Calculated properties

Be2Ni3F13 (space group P-1) by r2SCAN+U (remark: the magnetic order is undecided) => total magnetic moment per atom 0.2 μ_B/atom
SrPt2Bi2 (space group P21/m) by r2SCAN+rVV10 => total magnetic moment per atom 0.0 μ_B/atom
AgSnTe2 (space group R-3m) by r2SCAN => total magnetic moment per atom 0.0 μ_B/atom
NaInTe<sub>2</sub> (space group #140) by r2SCANh => total magnetic moment per atom 0.0 μ_B/atom
RbRuClF<sub>4</sub> (space group #46) by r2SCAN => total magnetic moment per atom 0.0 μ_B/atom
TaPtSn (space group #216) by PBE => total magnetic moment per atom 0.2 μ_B/atom
BaSnS<sub>3</sub> (space group #62) by r2SCAN => total magnetic moment per atom 0.0 μ_B/atom
BaCoSe<sub>2</sub> (space group #15) by r2SCAN+rVV10 => total magnetic moment per atom 0.0 μ_B/atom
SrGe2 (space group P6/mmm) by PBE => total magnetic moment per atom 0.0 μ_B/atom
Cr3TcO8 (space group Cmmm) by r2SCAN => total magnetic moment per atom 0.8 μ_B/atom
TlPd<sub>3</sub>O<sub>4</sub> (space group #225) by PBE => total magnetic moment per atom 0.0 μ_B/atom
BeGeP<sub>2</sub> (space group #33) by r2SCAN => total magnetic moment per atom 0.0 μ_B/atom